Calculated properties

formula, space group, system, theory, remark, result
a-HfO2 functionalized with OH at 6.7 groups/nm², -, "Ta atom (in Cl4Ta; bonded to 4 Cl, and to 2 O of the surface) of the adsorbed product of the step O-H* + TaCl5 → O-TaCl4* + HCl, θ = 0.84 nm⁻²", PBEsol ΔSCF on r²SCAN+rVV10 geometries, "not checked against measurements; one small patch, and a learned potential made the glass; the product may have lower forms; less sure for a transition metal in a compound", core-level Ta 4f7/2 binding-energy shift (relative to Ta bonded to 5 Cl in gaseous TaCl5) -2.69 eV
zincblende Si0.5Ge0.5, "F-43m, cubic", "substitutional iridium impurity at the silicon site (IrSi), an ordered alloy, charge -1, atom: Si with 4 Ge at 2.39 to 2.40 Å, 4.1 Å from the defect", PBEsol ΔSCF on r²SCAN geometries, "such values missed their lab check; metastable, as the same atoms form a lower defect; the ground state's spin is unsure; one k-point can split like atoms by about 0.3 eV; the frozen core may make Si's shifts 10 to 20% too large", core-level Si 2p binding-energy shift (relative to the perfect crystal) -0.44 eV
gas-phase reaction CuCp(PF3) → CuCp + PF3, -, -, ωB97M-V//PBE0-D3(BJ), "this method missed its lab check; unsure, as CCSD(T) disagrees", Gibbs energy of reaction at 700 K and 1 bar 49 kJ/mol
Cu(iPr-amd) adsorbed on Al/Cu-terminated η2-CuAl(001) (axes b < c < a), -, "iPr-amd: N,N'-diisopropylacetamidinate", rev-vdW-DF2, -, shortest bond from adsorbate Cu to surface Cu 2.39 Å; shortest bond from adsorbate Cu to surface Al 2.48 Å; shortest bond from adsorbate N to surface Al 1.97 Å; longest C-C bond length within the adsorbate 1.53 Å; longest C-N bond length within the adsorbate 1.49 Å; Cu-N bond length within the adsorbate 1.91 Å
hexagonal Pd2Si (dipalladium silicide), "P-62m, hexagonal", silver diffusing interstitially, DFT-r2SCAN, -, Bader charge of Ag (in the lowest state) -0.05 e; magnetic moment of Ag (in the lowest state) 0 μB; relaxation volume (in the lowest state) 20.1 Å³; shortest Ag-Si distance (in the lowest state) 2.55 Å; shortest Ag-Pd distance (in the lowest state) 2.61 Å
polar orthorhombic (Pca21) Hf0.5Zr0.5O2 with Sn on 6.25% of the cation sites, -, "(111) film at -2% biaxial strain, one quasi-random Hf15Zr15Sn2O64 cell, uniform polarization reversal through the tetragonal structure", HSE06 on r²SCAN+rVV10 geometries, -, calculated band gap (at the transition state) 5.56 eV
c-elemental silicon, -, "selenium-sulfur pair (SeSi–SSi), spin magnetic moments of 0 and 1 μB in charge states +2 and +1, respectively", HISS, "such barriers missed their lab check, and real ones can be far lower", Marcus capture barrier (electron capture at charge +2) 1.36 eV
amorphous In-Ga mixed oxide with a molar In-to-Ga ratio of 1:2, -, "O atom (bonded to 1 In and 2 Ga at 1.80 to 2.39 Å), quenched sample no. 6, free of defects", r²SCAN with semicore states, such values missed their lab check; a learned potential made the glass, quadrupole coupling C_Q of ¹⁷O 5.00 MHz
unsupported (100) nanosheet comprising 6 cationic layers of orthorhombic Pca21-HfO2, -, "polar axis along c, 1×2 supercell, clean surfaces, 2 Sm substituting for Hf in the outermost cation layer, 1 O vacancy, both per 51 Å² supercell", r²SCAN on r²SCAN+rVV10 geometries, not checked against measurements; the doped film is only metastable, solution energy (taking up bixbyite Sm2O3 and giving off monoclinic HfO2) -0.024 eV per Sm; change on doping in the vacuum-level step (face near the dopants minus far face) -1.46 eV
gaseous SbHF2, -, name: difluorohydridoantimony, binary-encounter-Bethe (BEB) theory on G0W0 levels//ωB97X-D3(BJ), not checked against measurements, electron energy at the peak of the ionization cross section 89 eV
amorphous Ga-Zn mixed oxide with a molar Ga-to-Zn ratio of 1:5, -, "Zn atom (bonded to 4 O; 3.26 Å from the defect) at interstitial H (charge +1; as a hydroxyl; nearest metals Zn at 2.5 Å, Zn at 2.5 Å, Ga at 2.7 Å, Zn at 2.9 Å and Zn at 3.3 Å)", DFT-r2SCAN, such values missed their lab check; a learned potential made the glass, quadrupole coupling C_Q of ⁶⁷Zn 13.6 MHz; field-gradient asymmetry η 0.69
α-cristobalite SiO2(101) surface with 4.9 single silanol groups per nm², -, "Cu atom (in C5H7CuO2; bonded to 2 O, and to O of the surface) of the adsorbed product of the step O-H* + Cu(acac)2 → O-Cu(acac)* + Hacac, θ = 0.61 nm⁻²", r²SCAN+rVV10, the product may have lower forms, shortest bond length Cu-O 1.85 Å; longest bond length Cu-O 1.89 Å; bond length Cu-O (to the surface) 1.79 Å; height above the adsorbate-free surface's top heavy atom 1.1 Å